Formula, Symmetry, Case, Theory, Remark, Result
Tl2ReCl2Br4, C2/m, -, HISS, not the ground state, magnetic moment per atom 0.33 μB per atom
Ta₃RuSe₈, Cm, "Ru_Se⁰ (site 1 of 4), 24-atom supercell, elemental reference states", optB88-vdW, doubtful: it includes the strain energy of another functional's geometry, formation energy 3.78 eV
Zr4RhGa, I422, "(100) surface, 6.6 Å film", HSE06, -, density of states N(E) averaged over approximately E_F ± 0.2 eV 0.606 states/eV per atom
Y₂NiAl₄Si₂, I4/mmm, "Ni_Si⁰, 36-atom supercell, elemental reference states", vdW-DF-C09, doubtful: it includes the strain energy of another functional's geometry, formation energy 0.34 eV
LaAgGeTe3, P21/m, "Br substituting for Te (next to 3 Ge and 2 La), 1 in 12", HSE06, -, calculated widest band gap in the vicinity of the Fermi level 1.288 eV; calculated energy separation between the highest filled and lowest empty states 0.000 eV
silver ditungstate (Ag₂W₂O₇), P1̄, -, HSE06, -, calculated widest band gap in the vicinity of the Fermi level 2.862 eV; calculated energy separation between the highest filled and lowest empty states 2.862 eV
Ti2RhSi2, P4/mbm, "(100) surface, 12.2 Å film", LDA, -, density of states N(E) averaged over approximately E_F ± 0.2 eV 0.612 states/eV per atom
Ba2SrIn, P4/mmm, "Sn substituting for In, 25% Sn", r2SCAN, "doubtful: the k-mesh, or the interpolation on it, may be too coarse", lattice constant a 4.329 angstrom; c lattice constant 10.73 angstrom; volume change per atom -0.229 %
ordered Ba₀.₇₅Ca₀.₂₅, P4/mmm, -, r²SCAN+SOC, -, ΔE_f 0.03 eV/atom
FeWO₄Cl, P4/nmm, "free-standing 2D crystal, 2L", r2SCAN, not the ground state; doubtful, harmonic average of the effective mass of holes over crystal directions 3.103 m_0
Cr₂Co, I4/mmm, -, v2-sregTM, -, density of states N(E) averaged over approximately E_F ± 0.4 eV 0.887 states/eV per atom
ordered In₀.₂₅Ga₀.₂₅Al₀.₅P, Pmm2, "Ru_Ga, site fraction 1/4", r²SCAN+rVV10, -, calculated widest band gap in the vicinity of the Fermi level 0.408 eV; calculated energy separation between the highest filled and lowest empty states 0.131 eV